First-principles data

Compound & Symmetry & Method & E_form [eV per atom] \\
\hline
AuSi & P63/mmc & DFT-PBEsol & 0.1 \\